Calculated properties

With PBEsol on HSE06 geometries, we obtain for the (F_O–Mg_Al) defect complex in theta-alumina in C2/m, No. 12 (charge +1, spin 1/2, on the O site with 3 Al at a mean 1.83 Å and the Al site with 6 O at a mean 1.93 Å, about C1 symmetry, nucleus: Al with 6 O at 1.87 to 1.98 Å, 1.98 Å from the atom with the most spin) (remark: HSE06, which gave the structure, may spread the hole too far; the isotropic part lacks core polarization) a ²⁷Al isotropic hyperfine coupling constant of -10.6 MHz and a b(²⁷Al) = (A_∥ − A_iso)/2 of 0.44 MHz.
Calculations on the (Ti_Al–Hᵢ) defect complex in AlN (aluminum nitride) (charge -1, spin 1/2, about Cs symmetry, nucleus: Al with 4 N at 1.85 to 1.91 Å, 3.22 Å from the atom with the most spin) with PBEsol on HSE06 geometries (remark: the isotropic part lacks core polarization) yield a ²⁷Al isotropic hyperfine coupling constant of 11.0 MHz and a b(²⁷Al) = (A_∥ − A_iso)/2 of 1.14 MHz.
Calculations on Al on Si's site next to Al on Si's site in β-Si3N4 in P63/m (charge -1, spin 1/2, about Cs symmetry, nucleus: Al with 4 N at 1.81 to 1.87 Å, part of the defect, 1.87 Å from the atom with the most spin, mean of 2 alike) with HSE06 (remark: the isotropic part lacks core polarization) yield a ²⁷Al isotropic hyperfine coupling constant of -23.5 MHz and a b(²⁷Al) = (A_∥ − A_iso)/2 of 0.49 MHz.
Calculations on the (Al_Ga–Ca_Ga) defect complex in GaN (gallium nitride) (charge +1, spin 1, about C1 symmetry, nucleus: Al with 4 N at 1.85 to 1.91 Å, part of the defect, 4.0 Å from the atom with the most spin) with PBEsol on HSE06 geometries (remark: the isotropic part lacks core polarization) yield a ²⁷Al isotropic hyperfine coupling constant of -2.17 MHz and a b(²⁷Al) = (A_∥ − A_iso)/2 of 0.15 MHz.
Calculations on the (Al_In–Zn_In) defect complex in bixbyite indium oxide (charge 0, spin 1/2, on the In site with 6 O at a mean 2.18 Å and the In site with 6 O at a mean 2.19 Å, about C1 symmetry, nucleus: Al with 6 O at 1.91 to 2.02 Å, part of the defect, 1.99 Å from the atom with the most spin) with HSE06 (remark: a lower, rearranged state exists; the isotropic part lacks core polarization) yield a ²⁷Al isotropic hyperfine coupling constant of -19.3 MHz and a b(²⁷Al) = (A_∥ − A_iso)/2 of 0.88 MHz.
Calculations on the (Al_Si–Naᵢ) defect complex in alpha-quartz silica (charge -1, spin 1/2, about C1 symmetry, nucleus: Al with 4 O at 1.71 to 1.78 Å, part of the defect, 3.24 Å from the atom with the most spin) with r2SCAN on HSE06 geometries (remark: this charge is never the stable one; the isotropic part lacks core polarization) yield a ²⁷Al isotropic hyperfine coupling constant of 1.48 MHz and a b(²⁷Al) = (A_∥ − A_iso)/2 of -0.26 MHz.
With DD-PBE0 on HSE06 geometries, we obtain for Al on Mg's site next to Ti on Mg's site in MgO in Fm-3m (charge 0, spin 3/2, about C2v symmetry, nucleus: Al with 6 O at 1.91 to 1.99 Å, part of the defect, 3.0 Å from the atom with the most spin) (remark: the isotropic part lacks core polarization) a ²⁷Al isotropic hyperfine coupling constant of 16.1 MHz and a b(²⁷Al) = (A_∥ − A_iso)/2 of 0.58 MHz.
Calculations on Al on Zr's site next to Al on Zr's site in monoclinic ZrO2 in P21/c (charge -1, spin 1/2, about C1 symmetry, nucleus: Al with 6 O at 1.88 to 2.01 Å, part of the defect, 1.92 Å from the atom with the most spin) with PBEsol on HSE06 geometries (remark: this charge is never the stable one; the isotropic part lacks core polarization) yield a ²⁷Al isotropic hyperfine coupling constant of -19.0 MHz and a b(²⁷Al) = (A_∥ − A_iso)/2 of 0.82 MHz.
With PBEsol on HSE06 geometries, we obtain for the (Al_Zr–Sc_Hf) defect complex in HfZrO₄ (HZO) in Pc, No. 7 (polar orthorhombic phase, Hf and Zr in alternate (001) planes, charge -1, spin 1/2, about C1 symmetry, nucleus: Al with 6 O at 1.92 to 2.00 Å, part of the defect, 1.94 Å from the atom with the most spin) (remark: this charge is never the stable one; the isotropic part lacks core polarization) a ²⁷Al isotropic hyperfine coupling constant of -23.7 MHz and a b(²⁷Al) = (A_∥ − A_iso)/2 of 0.78 MHz.
Calculations on the (Al_Hf–Cuᵢ) defect complex in monoclinic hafnium oxide (charge +1, spin 1/2, about C1 symmetry, nucleus: Al with 5 O at 1.79 to 2.13 Å and 1 Cu at 2.49 Å, part of the defect, 2.49 Å from the atom with the most spin) with HSE06 (remark: the isotropic part lacks core polarization) yield a ²⁷Al isotropic hyperfine coupling constant of -5.64 MHz and a b(²⁷Al) = (A_∥ − A_iso)/2 of 0.75 MHz.